{"formula": "SnAgBr₃", "sg": "P1, no. 1", "xc": "HSE", "calculated band gap [eV]": 3.1}
{"formula": "CsCl-type FeSi", "case": "+3% biaxial strain in the (001) plane", "experiment": "unstrained FeSi (P213): band gap 0.04 eV (approximate, correlated semiconductor, low-temperature gap)", "xc": "HISS", "calculated band gap [eV]": 0.0}
{"formula": "RbBrF2", "sg": "P63/mmc", "case": "+2% biaxial strain in the (0001) plane", "xc": "revTPSS", "calculated band gap [eV]": 3.2}
{"formula": "Ir₃Mn", "sg": "P2/m, no. 10", "xc": "MS1", "calculated band gap [eV]": 0.0}